ordered HfSn<sub>0.5</sub>Ge<sub>0.5</sub>Te<sub>3</sub> (space group #8) by r2SCAN+rVV10 => theoretical density 6.95 g/cc, cohesion energy 4.23 eV/atom